Computed values

monoclinic Hf0.5Zr0.5O2 (P21/c) alloyed with Lu and Ta at 3.12% and 3.12% of the metal sites, respectively, cell and ions relaxed to zero stress, single Hf15Zr15LuTaO64 SQS cell by DFT-HSE06 (remark: not checked against measurements) => theoretical band-gap energy (counting any defect levels) 5.22 eV
Si-substituted Pca2₁ Hf0.5Zr0.5O2, 6.25% of cation sites, (001) film, ε_xx = ε_yy = -3%, single SQS cell (Hf15Zr15Si2O64), lowest unconstrained switching pathway found, 32 f.u. switched by HSE06 on r²SCAN+rVV10 geometries => theoretical band-gap energy (at the transition state) 5.45 eV
polar orthorhombic (Pca21) HfO2 with Ba on 3.12% of the cation sites and compensating vacancies on 1.56% of the O sites, (001) film at -2% biaxial strain, one quasi-random Hf31BaO63 cell, uniform polarization reversal with the polar and spacer layers swapping roles by HSE06 on r²SCAN+rVV10 geometries => theoretical band-gap energy (at the transition state) 5.74 eV
scandium-doped tetragonal Hf0.5Zr0.5O2 (space group P42/nmc) with Sc on 18.8% of its cation sites and compensating vacancies on 4.69% of its O sites, cell and ions relaxed to zero stress, single Hf13Zr13Sc6O61 SQS cell by HSE06 on r²SCAN+rVV10 geometries (remark: not checked against measurements; the tetragonal cell is distorted, and is tetragonal only on average; nearer to cubic than to tetragonal) => theoretical band-gap energy (counting any defect levels) 5.59 eV